Q: What does r2SCAN give for LuNiP (P6_3/mmc, #194)?
A: The real part of the dielectric function at 633 nm is 0.28 and the absorptive part ε2 of the complex permittivity for 633 nm light is 18.

Q: What does r2SCAN give for Ti2TaNb (F-43m, #216)?
A: The real part of the dielectric function at 633 nm is -1.4 and the absorptive part ε2 of the complex permittivity for 633 nm light is 13.

Task: estimate the r2SCAN result for AgAuZn5 (Imma, #74).
Answer: real part of the dielectric function at 633 nm -3.9 and absorptive part ε2 of the complex permittivity for 633 nm light 26

Q: What does r2SCAN give for La2W2N5 (P4/mmm, #123)?
A: The real part of the dielectric function at 633 nm is 5.7 and the absorptive part ε2 of the complex permittivity for 633 nm light is 9.6.

Task: estimate the r2SCAN result for Sr2AgGa3Ge4 (P-4m2, #115).
Answer: real part of the dielectric function at 633 nm 5.3 and absorptive part ε2 of the complex permittivity for 633 nm light 22

Q: What does r2SCAN give for YZrFe4Si4 (P4/mmm)?
A: The real part of the dielectric function at 633 nm is -0.04 and the absorptive part ε2 of the complex permittivity for 633 nm light is 17.

Task: estimate the r2SCAN result for Pt6Ga8Ge (R-3, #148).
Answer: real part of the dielectric function at 633 nm 5.0 and absorptive part ε2 of the complex permittivity for 633 nm light 25

Q: What does r2SCAN give for Sr2AlSi (P21/m)?
A: The real part of the dielectric function at 633 nm is 4.2 and the absorptive part ε2 of the complex permittivity for 633 nm light is 14.

Task: estimate the r2SCAN result for YbCdGe (P-62m, #189).
Answer: real part of the dielectric function at 633 nm 13 and absorptive part ε2 of the complex permittivity for 633 nm light 32

Task: estimate the r2SCAN result for SrLa3In4 (P4/mmm, #123).
Answer: real part of the dielectric function at 633 nm -6.0 and absorptive part ε2 of the complex permittivity for 633 nm light 26

Task: estimate the r2SCAN result for Ag4Au4In (I4/mmm, #139).
Answer: real part of the dielectric function at 633 nm -16 and absorptive part ε2 of the complex permittivity for 633 nm light 5.0

Task: estimate the r2SCAN result for BaNi5InP2 (P4/mmm).
Answer: real part of the dielectric function at 633 nm -3.1 and absorptive part ε2 of the complex permittivity for 633 nm light 13

Task: estimate the r2SCAN result for WFeRuIr (Pmmm, #47).
Answer: real part of the dielectric function at 633 nm 2.0 and absorptive part ε2 of the complex permittivity for 633 nm light 40

Task: estimate the r2SCAN result for CrFeB2 (Pmc2_1, #26).
Answer: real part of the dielectric function at 633 nm 2.9 and absorptive part ε2 of the complex permittivity for 633 nm light 25

Task: estimate the r2SCAN result for CaMgAu6 (P4/mmm).
Answer: real part of the dielectric function at 633 nm -17 and absorptive part ε2 of the complex permittivity for 633 nm light 7.9

Task: estimate the r2SCAN result for Zr5Ge3B (P6_3/mcm, #193).
Answer: real part of the dielectric function at 633 nm 13 and absorptive part ε2 of the complex permittivity for 633 nm light 18